SrHfO3 (space group Pnma), (121) surface
functional: r2SCAN meta-GGA
E_surf: 1.4 J/m2

intermetallic BaAg (space group Pnma), neutral Ba vacancy
functional: r2SCAN meta-GGA
change in net magnetic moment per vacancy: 0.00 μ_B

yttrium hafnium nitride (Y4HfN5) (space group I4/m), (310) surface
functional: r2SCAN+rVV10
work function Φ: 1.8 eV

niobium iron ruthenium boride (Nb16FeRu8B16) (space group P1), non-spin-polarized
functional: r2SCAN meta-GGA
formation enthalpy: -0.6 eV/atom